First-principles data

According to DFT-PBEsol, GdPd2Al3 (P6/mmm) has an electronic density of states near the Fermi level (within about 0.2 eV) of 0.467 states/eV per atom, a spin polarization around the Fermi energy of -9.18 % and a largest on-site spin moment of 7.017 μB. According to DFT-PBEsol, MnNi5Fe2 (I4/mmm) (-3% (001) biaxial strain) has an ε_⊥ (normal to the (001) plane) of 3.034 %. At the DFT (LDA) level, PtAgRu6 (P4/mmm) shows an electronic density of states near the Fermi level (within about 0.2 eV) of 1.286 states/eV per atom. At the DFT-r2SCAN level, GeSn8C3 (P3m1) shows a formation energy from the elements of 0.61 eV per atom.